Simulation summary

breakdown of CCHCHCHCCHCHC* into CCHCHCHC* and CHCHC* on an Rh(111) surface carrying a preadsorbed N layer of 4.0 atoms per nm², 1.01 nm² of surface per periodic cell by harmonic transition-state theory on optB88-vdW//rev-vdW-DF2 (remark: the same calculation in rev-vdW-DF2 missed its lab check on clean surfaces' barriers; the layer rearranges into a higher form than its reference, and a lower one may exist) -> lg(k_fwd/s⁻¹) at 200 °C 1.3, lg(k_fwd/s⁻¹) at 300 °C 3.5, lg(k_fwd/s⁻¹) at 400 °C 5.1, log10 of the site-normalized backward rate constant in s⁻¹ at unit coverages, 300 °C 2.9
the reaction SiF3N(CH3)2* → N(CH3)2* + SiF3* on Si-terminated C54-TiSi2(111) by harmonic transition-state theory on rev-vdW-DF2 (remark: this method missed its lab check on barriers; the barrier may be too low, as DFT didn't follow the whole path; DFT didn't follow the whole path) -> lg(k_fwd/s⁻¹) at 200 °C 5.4, lg(k_fwd/s⁻¹) at 300 °C 6.5, lg(k_fwd/s⁻¹) at 400 °C 7.3, log10 of the site-normalized backward rate constant in s⁻¹ at unit coverages, 300 °C 4.3, log₁₀ of the surface reaction probability per collision from the gas phase at 300 °C -6.4
breakdown of surface-bound Al(N(CH3)2)I2 into AlI2 and N(CH3)2 adsorbates on the aluminum-terminated (110) face of γ-phase TiAl by harmonic transition-state theory on optB88-vdW//rev-vdW-DF2 (remark: the same calculation in rev-vdW-DF2 missed its lab check on barriers) -> lg(k_fwd/s⁻¹) at 200 °C 5.4, lg(k_fwd/s⁻¹) at 300 °C 6.8, lg(k_fwd/s⁻¹) at 400 °C 7.8, log10 of the site-normalized backward rate constant in s⁻¹ at unit coverages, 300 °C 8.6, log₁₀ of the surface reaction probability per collision from the gas phase at 300 °C 0.0
the reaction SiCl2CH2CHCH2* → CH2CHCH2* + SiCl2* on Si-terminated PtSi(011) (axes b < a < c) by harmonic transition-state theory on RPBE//rev-vdW-DF2 -> lg(k_fwd/s⁻¹) at 200 °C 4.2, lg(k_fwd/s⁻¹) at 300 °C 6.0, lg(k_fwd/s⁻¹) at 400 °C 7.3, log10 of the site-normalized backward rate constant in s⁻¹ at unit coverages, 300 °C 6.7
transfer of an acetylacetonate ligand from Ir(acac)(CO)2* to the Ir(211) surface, leaving Ir(CO)2*, acac: acetylacetonate by harmonic transition-state theory on optB88-vdW//rev-vdW-DF2 (remark: the same calculation in rev-vdW-DF2 missed its lab check on barriers; the barrier may be too low, as DFT didn't follow the whole path) -> lg(k_fwd/s⁻¹) at 200 °C 12.6, lg(k_fwd/s⁻¹) at 300 °C 12.7, lg(k_fwd/s⁻¹) at 400 °C 12.7, log10 of the site-normalized backward rate constant in s⁻¹ at unit coverages, 300 °C 7.3, log₁₀ of the surface reaction probability per collision from the gas phase at 300 °C 0.0
dissociation of BH2N(C(CH3)(NCH3))(CH3)* into BHN(C(CH3)(NCH3))(CH3)* and H* on Ru(10-15) by harmonic transition-state theory on r²SCAN+rVV10//rev-vdW-DF2 (remark: the same calculation in rev-vdW-DF2 missed its lab check on barriers) -> lg(k_fwd/s⁻¹) at 200 °C 12.3, lg(k_fwd/s⁻¹) at 300 °C 12.5, lg(k_fwd/s⁻¹) at 400 °C 12.6, log₁₀ of the surface reaction probability per collision from the gas phase at 300 °C 0.0
SiF* → F* + Si* on W(110) by harmonic transition-state theory on optB88-vdW//rev-vdW-DF2 (remark: the same calculation in rev-vdW-DF2 missed its lab check on barriers) -> lg(k_fwd/s⁻¹) at 200 °C 2.7, lg(k_fwd/s⁻¹) at 300 °C 4.4, lg(k_fwd/s⁻¹) at 400 °C 5.6, log10 of the site-normalized backward rate constant in s⁻¹ at unit coverages, 300 °C 6.9
CH2NH(a) → CHNH(a) + H(a) on the Al-terminated (110) face of Al3Ta by harmonic transition-state theory on rev-vdW-DF2 (remark: this method missed its lab check on barriers) -> lg(k_fwd/s⁻¹) at 200 °C 3.7, lg(k_fwd/s⁻¹) at 300 °C 5.4, lg(k_fwd/s⁻¹) at 400 °C 6.6, log₁₀ of the surface reaction probability per collision from the gas phase at 300 °C -0.1
elementary step Mo(CH3)Cl3* + * → MoCl3* + CH3* on Mo(111) by harmonic transition-state theory on RPBE//rev-vdW-DF2 (remark: only an estimate, as no saddle converged; further bonds break past the saddle) -> lg(k_fwd/s⁻¹) at 200 °C 13.0, lg(k_fwd/s⁻¹) at 300 °C 13.1, lg(k_fwd/s⁻¹) at 400 °C 13.1, log10 of the site-normalized backward rate constant in s⁻¹ at unit coverages, 300 °C 4.3
loss of one Br atom from adsorbed Al(CH3)Br2 to the Al/Sc-terminated Al3Sc(111) surface, leaving Al(CH3)Br* and Br* by harmonic transition-state theory on rev-vdW-DF2 (remark: this method missed its lab check on barriers) -> lg(k_fwd/s⁻¹) at 200 °C 11.2, lg(k_fwd/s⁻¹) at 300 °C 11.4, lg(k_fwd/s⁻¹) at 400 °C 11.5, log10 of the site-normalized backward rate constant in s⁻¹ at unit coverages, 300 °C 9.5, log₁₀ of the surface reaction probability per collision from the gas phase at 300 °C 0.0
reaction Ru(Me-amd)* → Ru(CH3NC(CH3)NCH2)* + H* on Ru/Si-terminated CsCl-type RuSi(110), Me-amd: N,N'-dimethylacetamidinate by harmonic transition-state theory on RPBE//rev-vdW-DF2 -> lg(k_fwd/s⁻¹) at 200 °C 1.7, lg(k_fwd/s⁻¹) at 300 °C 3.6, lg(k_fwd/s⁻¹) at 400 °C 4.9, log10 of the site-normalized backward rate constant in s⁻¹ at unit coverages, 300 °C 8.5
CH4(a) → CH3(a) + H(a) on the Al-terminated (100) face of RuAl by harmonic transition-state theory on optB88-vdW//rev-vdW-DF2 (remark: the same calculation in rev-vdW-DF2 missed its lab check on barriers) -> lg(k_fwd/s⁻¹) at 200 °C -4.7, lg(k_fwd/s⁻¹) at 300 °C -2.1, lg(k_fwd/s⁻¹) at 400 °C -0.3, log10 of the site-normalized backward rate constant in s⁻¹ at unit coverages, 300 °C -1.5, log₁₀ of the surface reaction probability per collision from the gas phase at 300 °C -13.3
elementary step cyclo[C(CH2CH3)(O)CHCHCHCH]* → (EtCp)* + O* over Co(0001) by harmonic transition-state theory on rev-vdW-DF2 (remark: this method missed its lab check on barriers) -> lg(k_fwd/s⁻¹) at 200 °C 9.7, lg(k_fwd/s⁻¹) at 300 °C 10.4, lg(k_fwd/s⁻¹) at 400 °C 10.8, log10 of the site-normalized backward rate constant in s⁻¹ at unit coverages, 300 °C 0.3
decomposition of surface-bound Mo(PF3)4 to surface-bound Mo(PF3)3 and PF3 on silicon-terminated tetragonal MoSi2(112) by harmonic transition-state theory on rev-vdW-DF2 (remark: this method missed its lab check on barriers; the surface itself rearranges) -> lg(k_fwd/s⁻¹) at 200 °C 9.9, lg(k_fwd/s⁻¹) at 300 °C 10.5, lg(k_fwd/s⁻¹) at 400 °C 11.0
the reaction cyclo[CH2CH2CH2CH2CHCH]* → cyclo[CH2CH2CH2CHCHCH]* + H* on Si-terminated Mo3Si(110) by harmonic transition-state theory on optB88-vdW//rev-vdW-DF2 (remark: the same calculation in rev-vdW-DF2 missed its lab check on barriers) -> lg(k_fwd/s⁻¹) at 200 °C 6.9, lg(k_fwd/s⁻¹) at 300 °C 7.7, lg(k_fwd/s⁻¹) at 400 °C 8.3, log10 of the site-normalized backward rate constant in s⁻¹ at unit coverages, 300 °C 8.4, log₁₀ of the surface reaction probability per collision from the gas phase at 300 °C -2.9
reaction Al(hfac)Cl2* → Al(hfac)Cl* + Cl* on Al-terminated θ-CuAl2(001), hfac: hexafluoroacetylacetonate by harmonic transition-state theory on rev-vdW-DF2 (remark: this method missed its lab check on barriers) -> lg(k_fwd/s⁻¹) at 200 °C 8.8, lg(k_fwd/s⁻¹) at 300 °C 9.5, lg(k_fwd/s⁻¹) at 400 °C 10.0, log10 of the site-normalized backward rate constant in s⁻¹ at unit coverages, 300 °C 7.4, log₁₀ of the surface reaction probability per collision from the gas phase at 300 °C 0.0